First-principles data

At the r2SCAN level, the N_O defect in a-Ga-Zn-O (Ga/Zn = 1/1) (at an O site with original Ga–O bonds of 1.85 and 1.89 Å and Zn–O bonds of 2.12 and 2.25 Å, E$_{F}$ at the CBM, referenced to ½N$_{2}$ and ½O$_{2}$) (remark: a learned potential made the glass; not checked against measurements, and a related check on crystals missed; one site in one model) shows a formation energy in charge state -1 of 3.71 eV.
According to HSE06 on r2SCAN geometries, an In atom (bonded to 6 O at 2.05 to 2.28 Å) in amorphous In-Ga oxide (In:Ga = 1:2) (defect-free, quenched sample 7) (remark: such values missed their lab check, which had only other elements; a learned potential made the glass) has a QCC C_Q for In-115 of -229 MHz.
At the r2SCAN level, an O atom (bonded to 1 In and 2 Ga; 2.60 Å from the defect) at interstitial H (charge -1; as a hydroxyl; nearest metals Ga at 2.1 Å, Ga at 2.3 Å, In at 2.4 Å, Zn at 2.7 Å and Zn at 3.2 Å) in amorphous In-Ga-Zn oxide (In:Ga:Zn = 2:3:1) (remark: such values missed their lab check; a learned potential made the glass; the structure isn't a minimum in HSE06; metals trap two of the electrons, and in HSE06 such forms are almost never as stable as charge +1) shows an oxygen-17 quadrupolar coupling C_Q of 5.18 MHz and an EFG tensor asymmetry of 0.32.
At the PBEsol at r2SCAN's lattice level, the H–La complex ($\mathrm{H_{i}}$–$\mathrm{La_{Hf}}$) in baddeleyite-type HfO$_{2}$ (charge -2, C1 symmetry, local vibrational mode: the 2nd highest of 3) shows a harmonic wavenumber for a supercell of 96 lattice sites with single-k-point sampling of 1223 1/cm.
At the r2SCAN level, Al-substituting Sn at the [001] symmetric tilt Σ5 (310) grain boundary in CsCl-type RhAl (solute on the Al site 1.9 Å away from the interface plane, boundary area of 0.84 nm² per solute atom) (remark: not checked against measurements) shows a segregation energy relative to a substitutional site in bulk RhAl (negative = favorable segregation) of -1.10 eV.
According to r2SCAN ΔSCF on r2SCAN+rVV10 geometries, a surface W atom (bonded to H, O and 10 W; 1.2 Å below the adsorbate-free surface's top heavy atom) beside the adsorbed product of the step SiH3(NiPr2) → SiH3* + NiPr2* on W(110), with half a layer of O in threefold hollows (2×1) (coverage 0.88 per nm²) (remark: its lab check passed, but had no case like this; the product may have lower forms) has an E$_{B}$(W 4f7/2) (E$_{F}$ = 0, calibrated to one experimental line) of 31.43 eV, a binding energy offset of the tungsten 4f7/2 photoemission peak from the substrate's own peak of 0.04 eV, a W 4f7/2 XPS shift due to initial-state effects, measured from the substrate's own peak of 0.18 eV and a W 4f7/2 final-state shift vs. the substrate line of -0.14 eV.
At the HSE06-D3(BJ)//r2SCAN+rVV10 level, the etch step (*Si)3CH + HF(g) + HF(g) → (*Si)3CF + HF(g) + H2(g) (HF replacing H, with a second HF as the proton's relay) on 4H-SiC(000-1), with one H on each top C atom (0.98 nm² cell) (remark: on the hexagonally stacked one of this polytype's two terraces) shows a calculated energy gap E$_{g}$ of the thin slab with its surface states prior to the reaction of 3.52 eV, a slab HOMO energy vs. vacuum before the reaction step of -4.45 eV, a slab conduction band minimum (CBM) including surface states, relative to vacuum, before reaction of -0.93 eV, a calculated thin-slab E$_{gap}$ incl. surface states after reaction and desorption of any volatile product of 3.46 eV, a highest occupied eigenvalue of the reacted slab, referenced to the vacuum level, with no gas-phase products present of -4.90 eV and a lowest unoccupied energy level of the slab relative to vacuum after the reaction step and removal of any gaseous product of -1.44 eV.
At the RPBE//r2SCAN+rVV10 level, the reaction O-H* + Ga(NMe2)3 → O-Ga(NMe2)2* + HNMe2 (first ligand exchange) on hydroxylated β-Ga$_{2}$O$_{3}$(010) with a terminal-OH coverage of 5.8 per nm² and a bridging-OH coverage of 5.8 per nm² (surface cell area 1.37 nm²) (remark: not checked against measurements; other bonds change too) shows an energy of reaction from isolated reactants to adsorbed products, before any product desorbs of 0.82 eV.
At the ωB97M-V/C-PCM//B3LYP-D4 level, the aqueous cleavage of the Si-H bond of Si(SiH3)(OH)2-H (a cluster model of silicon) by OH⁻ with N(CH3)4⁺ (3 further explicit waters, etchant at 1 mol/L, its parts already together, associative path) (remark: this method missed its lab check; the change with temperature is unreliable) shows a per-bond log10 TST rate (rate in s⁻¹) for 1 M preassociated etchant at T = 80 °C of 6.3.
At the PBEsol level, B1 SrO with 2 substitutional Ba on the Sr sublattice per 16-formula-unit supercell (one quasi-random cell, stress-free, space group Fmmm) (remark: not checked against measurements) shows a lowest zone-centre optical mode frequency (32-atom cell, LO–TO splitting neglected) of 85 1/cm and a frequency of the hardest optical Γ mode in the 32-atom cell with no LO-TO correction of 422 1/cm.
According to harmonic transition-state theory on optB88-vdW//rev-vdW-DF2, the reaction IrCp(CO)2* → Ir(CO)2* + (Cp)* on Ir(211) precovered with 7.7 O per nm² (1.82 nm² surface supercell) (remark: the same calculation in rev-vdW-DF2 missed its lab check on clean surfaces' barriers; the barrier may be too high, as the path starts above the reactants' lowest state; no saddle was found on the path; may be too fast, as any rise to the separated fragments isn't counted) has a log10 of the probability of reaction per impinging gas molecule at 300 °C, provided the layer does not block it of 0.0.
At the r2SCAN-D4//ωB97X-D3(BJ) level, the gas-phase dissociative ionization e⁻ + W(CO)5(PMe3) → W(CO)4(PMe3)⁺ + CO + 2 e⁻ (remark: not checked against measurements) shows a thermochemical threshold E$_{th}$(0 K) of 9.56 eV.
At the PBE0-D3(BJ) on r2SCAN+rVV10 geometries level, one HF molecule in densified glassy SiO$_{2}$ (at one cell's bottleneck, in a ring of 9 Si and 9 O atoms, centred 1.9 Å from the nearest atom of the undisturbed glass, closest contact H to O 1.55 Å) (remark: not checked against measurements; the glass is a bond-switching model; a lower path may be missing) shows an activation energy for permeation, from the gas phase to the top of the easiest path through the glass of 0.69 eV and a diffusion energy barrier ΔE$_{diff}$ (top of the easiest pathway through the glass, with the lowest-energy site as zero) of 0.99 eV.
According to PBEsol on r2SCAN geometries, Hf migration by the vacancy mechanism in NbB2 [P6/mmm] (on Nb's site, paired with a vacancy of Nb) (remark: not checked against measurements) has a solute–vacancy binding energy (positive = attractive) of 0.02 eV.
According to HSE06, Pt adsorbed on free-standing single-layer InSe (remark: a charge is only barely stable; such values missed their lab check) has a transition level ε(0/1+) measured from the VBM of 0.13 eV, a transition level ε(0/1+) measured down from the CBM of 2.14 eV and a (+1/0) charge transition level relative to the vacuum level of -6.30 eV.
According to PBE0-D3(BJ)/SMD//B3LYP-D4, acid hydrolysis of the Si–O bond in the SiO$_{2}$ cluster model Si(OH)$_{2}$F-OSi(OH)$_{3}$ by aqueous H$_{3}$O⁺ (with 4 extra explicit water molecules and 1 M etchant, via an associative route) (remark: this method missed its lab check; the change with temperature is unreliable; probably too high, as the hydronium must stay beside the bond) has a log10 of the per-bond transition state theory rate in s⁻¹ at 80 °C in 1 M etchant of 1.5 and a log10 of the per-bond transition state theory rate in s⁻¹ at 160 °C in 1 M etchant of 1.3.
According to r2SCAN+rVV10//rev-vdW-DF2, SiH$_{4}$* dissociation into SiH$_{3}$* and H* on Si-terminated NbSi$_{2}$(10-12) with 6.5 preadsorbed Br atoms per nm² (1.53 nm² surface supercell) (remark: the same calculation in rev-vdW-DF2 missed its lab check on clean surfaces' barriers; the surface itself rearranges) has an activation barrier relative to the adsorbed reactant of 0.69 eV, an E$_{a}$,rev (from separately adsorbed products) of 0.96 eV and an apparent activation energy relative to the gas-phase reactant of 0.48 eV.
At the ωB97M-V/SMD//B3LYP-D4 level, wet-chemical oxidation of the Ge-H bond in GeH$_{3}$-H with an aqueous H$_{2}$SO$_{5}$ solution (one-step oxidation mechanism, with 3 additional explicit waters, etchant as a preformed complex at 1 M) (remark: this method missed its lab check; B3LYP-D4 and ωB97M-V disagree, so the saddle may be misplaced; probably too high, as this functional overestimates saddles with a long O-O bond; ωB97M-V's barriers for Ge and SiGe are far above those from measured etch rates) shows a ΔE‡_elec(gas) contribution to ΔG‡ (25 °C) of 128.3 kJ mol⁻¹, a continuum solvation contribution to the Gibbs energy of activation at 25 °C of -26.7 kJ mol⁻¹, a zero-point energy contribution to the Gibbs free energy of activation at 25 °C of -7.7 kJ mol⁻¹, a thermal enthalpy contribution to ΔG‡ at 25 °C of 1.9 kJ mol⁻¹ and a −TΔS contribution to ΔG‡ at 25 °C of 36.3 kJ mol⁻¹.
According to r2SCAN+rVV10//rev-vdW-DF2, the reaction Ru(cymene)(tmm)* + O* → Ru(CH2C(CH)CH2)(cymene)* + OH* on Ru(0001) precovered with 7.5 O per nm² (1.59 nm² cell, cymene: p-cymene, tmm: trimethylenemethane) (remark: the same calculation in rev-vdW-DF2 missed its lab check on clean surfaces' barriers) has an energy barrier measured from the isolated adsorbed reactants of 0.89 eV.
According to ωB97M-V//ωB97X-D3(BJ), the gas-phase ligand exchange via proton transfer TiF$_{4}$ + CH$_{3}$C(O)OH → Ti(CH$_{3}$C(O)O)F$_{3}$ + HF has an Eckart tunnelling factor κ at 100 °C for the highest TS of 1, an Eckart tunnelling factor κ at 200 °C for the highest TS of 1, an Eckart tunnelling factor κ at 300 °C for the highest TS of 1 and an Eckart tunnelling factor κ at 400 °C for the highest TS of 1.
At the TASK on r2SCAN geometries level, Zn$_{2}$SnO$_{4}$ (P$_{4122}$) with 12.5% of the Sn sites occupied by W (1.5×10²¹ cm⁻³) (periodic dopants in the neutral charge state, lattice vectors of the r2SCAN-relaxed undoped host, spin-orbit effects omitted) (remark: not checked against measurements) shows a calculated average majority-spin in-gap impurity band energy relative to the VBM of 2.81 eV, a calculated onset of the in-gap majority-spin impurity band (VBM set to zero) of 2.68 eV, a calculated in-gap IB maximum, E$_{max}$ − E$_{v}$ (majority spin) of 2.94 eV, an in-gap impurity band filling (majority spin) of 100 %, a proportion of the impurity-induced majority-spin gap states residing on tungsten of 73 % and a weight on the first coordination shell of W of the majority-spin impurity band (IB) within the bandgap of 15 %.
At the ωB97M-V/C-PCM//B3LYP-D4 level, the B-O bond-breaking reaction of water with the borosilicate glass model B(OH)F-OSi(OH)$_{3}$ in aqueous solution (aided by H$_{3}$PO$_{4}$) (with 3 extra explicit water molecules and 1 M etchant, via an associative route) (remark: this method missed its lab check; no saddle was found, so a constrained structure stands in for it) shows a Gibbs free energy of the fourth transition state (B-O bond cleavage) relative to the separated reactants at 25 °C of 44.1 kJ mol⁻¹.
At the RPBE//rev-vdW-DF2 level, decomposition of adsorbed SiFCH$_{3}$ to adsorbed CH$_{3}$ and adsorbed SiF on Si/Ti-terminated Ti$_{5}$Si$_{3}$(0001) (remark: the program warned about an electronic state) shows an activation barrier relative to the adsorbed reactant of 1.49 eV.
At the r2SCAN level, interstitial B ($\mathrm{B_{i}}$) in cubic CoSi$_{2}$ [Fm-3m] (most stable site, B replaces Co and kicks it off its lattice site, B bonded to 8 Si, displaced Co off-lattice) shows a QTAIM atomic charge q(B) of -1.62 e and a QTAIM atomic basin volume of B of 12.7 Å³.